Cs₄CaF₅ [I4/m, No. 87]; SCAN+rVV10; mean density of states in a window of roughly ±0.4 eV centred on E_F: 0.149 states/eV per atom
Fe₁₃Ge₃ [Pm-3m, No. 221], Pt_Fe (site 1 of 4), 1 in 26; DFT-r2SCAN; mean density of states in a window of roughly ±0.4 eV centred on E_F: 0.729 states/eV per atom; spin polarisation of the electronic states near the Fermi level: -47.83 %; net spin magnetisation per cell: 60.6 μB; largest atomic spin magnetic moment: 2.699 μB
Hf₄C₂SbTe [P-6m2, No. 187], Mo_Sb, 1 in 4; DFT-PBEsol; mean density of states in a window of roughly ±0.4 eV centred on E_F: 0.357 states/eV per atom
Fe₅Si₃ [P6₃/mcm, No. 193], Ir_Fe (8-fold site), 1 in 20; HISS; mean density of states in a window of roughly ±0.4 eV centred on E_F: 0.201 states/eV per atom; spin polarisation of the electronic states near the Fermi level: -12.03 %; net spin magnetisation per cell: 40.62 μB; largest atomic spin magnetic moment: 2.692 μB
D022 TiAl₃ [I4/mmm, No. 139], W_Ti, 1 in 9; DFT-PBEsol; mean density of states in a window of roughly ±0.4 eV centred on E_F: 0.400 states/eV per atom
HfB₂ [P-3m1, No. 164]; r2SCAN+SOC; mean density of states in a window of roughly ±0.4 eV centred on E_F: 0.085 states/eV per atom
Ru17PtRh6 [C2]; BLYP; mean density of states in a window of roughly ±0.4 eV centred on E_F: 0.989 states/eV per atom
PbCuTe2 [P4/nmm]; DFT-HSE06; mean density of states in a window of roughly ±0.4 eV centred on E_F: 0.159 states/eV per atom
L12 TaRh3 [Pm-3m], Zr substituting for Ta, 1 in 8; TPSS; mean density of states in a window of roughly ±0.4 eV centred on E_F: 0.627 states/eV per atom
ordered La₇In₀.₅Al₀.₅ [P4/mmm, No. 123], neutral Oᵢ, 32-atom cell; SOGGA; mean density of states in a window of roughly ±0.4 eV centred on E_F: 1.367 states/eV per atom
NiAs-type AlP, As_Al, 1 in 18; WC; mean density of states in a window of roughly ±0.4 eV centred on E_F: 0.182 states/eV per atom
YB2C [Pbam], S substituting for B (next to 1 B and 2 C), 1 in 16; DFT-PBEsol; mean density of states in a window of roughly ±0.4 eV centred on E_F: 0.229 states/eV per atom
CrPt4Ni3 [C2/m], Li substituting for Ni (next to 4 Ni and 8 Pt), 1 in 12; r2SCAN+rVV10; mean density of states in a window of roughly ±0.4 eV centred on E_F: 0.895 states/eV per atom; spin polarisation of the electronic states near the Fermi level: -21.09 %; net spin magnetisation per cell: 24.23 μB; largest atomic spin magnetic moment: 2.875 μB
Zr4CuNi [I422]; DFT-HSE06; mean density of states in a window of roughly ±0.4 eV centred on E_F: 0.830 states/eV per atom
HfTi₄N₄ [I4/m, No. 87]; WC; mean density of states in a window of roughly ±0.4 eV centred on E_F: 0.460 states/eV per atom
Co3CuS8 [R-3], Se substituting for S (next to 3 Co and 1 S), 1 in 16; DFT-HSE06; mean density of states in a window of roughly ±0.4 eV centred on E_F: 0.324 states/eV per atom
Zr₅TaC₂N₄ [P-6m2, No. 187], neutral V_Ta, 48-atom cell; r2SCAN-L; mean density of states in a window of roughly ±0.4 eV centred on E_F: 0.264 states/eV per atom
Sn7Ge4Si [P3m1], neutral Si-on-Ge antisite (site 1 of 4), 36-atom cell; DFT-HSE06; mean density of states in a window of roughly ±0.4 eV centred on E_F: 0.067 states/eV per atom
HfPd₉Bi₂ [P4/mmm, No. 123], neutral Nᵢ, 24-atom cell; DFT-PBEsol; mean density of states in a window of roughly ±0.4 eV centred on E_F: 0.479 states/eV per atom
Y₂NiAl₈ [P4/mmm, No. 123], neutral V_Al (site 2 of 3), 33-atom cell; DFT-r2SCAN; mean density of states in a window of roughly ±0.4 eV centred on E_F: 0.308 states/eV per atom
Pd₂Au₇CuSn₆ [Pm, No. 6], Ag_Au (site 5 of 7), 14.3% Ag; DFT-r2SCAN (remark: doubtful: the cells may differ in a second way, such as a distortion that only some of them made, so their differences needn't come from the stated change); mean density of states in a window of roughly ±0.4 eV centred on E_F: 0.349 states/eV per atom
Ti₂Ag [I4/mmm, No. 139], Si_Ag, 1 in 9; vdW-DF3-opt2; mean density of states in a window of roughly ±0.4 eV centred on E_F: 0.923 states/eV per atom
ScPt₂Zn₃ [P6/mmm, No. 191], neutral V_Sc, 36-atom cell; SCAN+rVV10; mean density of states in a window of roughly ±0.4 eV centred on E_F: 0.441 states/eV per atom
KLaFe₂O₆ [P4/mmm, No. 123], neutral V_La, 40-atom cell; DFT-PBEsol; mean density of states in a window of roughly ±0.4 eV centred on E_F: 0.367 states/eV per atom; spin polarisation of the electronic states near the Fermi level: -13.58 %; largest atomic spin magnetic moment: 2.505 μB